Computed values

Compound, Symmetry, Case, Method, Result
defect chalcopyrite cadmium thioaluminate, No. 82, "(110) biaxial strain, ε_∥ = +2.4%, ε_⊥ = 0", r2SCAN meta-GGA, average electron effective mass 0.28 mₑ
Sr2CaO3, P-3m1, +2.4% biaxial strain in the (0001) plane, HSEsol, calculated lowest direct bandgap 4.953 eV
Ca2MgHgN2I2, Cmm2, -, PBEsol+D3, average electron effective mass 0.37 mₑ
NbTaAl₂O₈, No. 5, -, r2SCAN meta-GGA, V/N 9.4 Å3/atom